DFT results

[r2SCAN+rVV10] PdTiSe₄ (P2/m): C46 = 7.1 GPa
[r2SCAN+U] La₂NiGaO₆ (P2₁/c): depth of the other spin channel's band edge below the valence band maximum = 0.82 eV, onset of opposite-spin states above the bottom of the conduction band = 1.55 eV
[r2SCAN] Hf₃IrAl₃Ge₂ (P6̄2m): CIELAB lightness L* = 78, a* (CIELAB colour) = -2, b* value = 8, chroma in the CIE L*a*b* colour space = 8
[r2SCAN] LiLuOSe (P4/nmm): conduction-band effective mass = 0.80 m0
[r2SCAN+rVV10] Mg(BF₄)₂ (C2/c): conduction-band effective mass = 0.66 m0
[r2SCAN] Zn₄SeS₃ (R3m): n-type DOS effective mass = 0.18 m0, N_C (300 K) = 2e+18 cm⁻³, E_CB2 − E_CB1 = 0.98 eV, effective mass of a hole (m*_h) = 0.90 m0, density of states effective mass of holes = 2.1 m0, valence-band effective DOS at 300 K = 7.5e+19 cm⁻³
[r2SCAN] MgCo₄B₄ (Cmme): V_zz(Mg) = 2.72 ×10²¹ V/m², η of the EFG at Mg = 0.45, magnitude of e²qQ/h at the Mg site = 13.1 MHz, highest zero-field quadrupole resonance frequency of the Mg nuclei = 3.79 MHz
[r2SCAN+rVV10] C₇H₆N₄S (P1̄): mean net atomic charge of C from Bader analysis = 0.41 e, mean net atomic charge of H from Bader analysis = 0.06 e, mean net atomic charge of N from Bader analysis = -1.05 e, mean net atomic charge of S from Bader analysis = 0.92 e
[r2SCAN+rVV10] SiTe (C2): C44 = 2.8 GPa, C55 = 14.2 GPa, C66 = 4.4 GPa, C15 = -3.2 GPa, C25 = 1.1 GPa, C35 = 1.0 GPa
[r2SCAN] NaGaSiS₄ (Cmcm): splitting of the top two valence bands = 0.28 eV
[r2SCAN with spin–orbit coupling] YMn₄S₈ (R3̄m): magneto-crystalline anisotropy energy density K_MCA = 0.079 MJ/m³, E_MAE = 0.033 meV per magnetic atom, μ₀H_K = 0.91 T, magnetic hardness parameter √(K/(μ₀M_s²)) = 1.46, upper bound on (BH)_max = 9 kJ/m³, spin magnetization = 0.22 T
[r2SCAN] Mg₂Rh₅PtB₂ (P4/mbm): N_4d(E_F) of Rh in states/(eV·Rh atom) = 0.97, N_5d(E_F) of Pt in states/(eV·Pt atom) = 1.65, N_2p(E_F) of B in states/(eV·B atom) = 0.15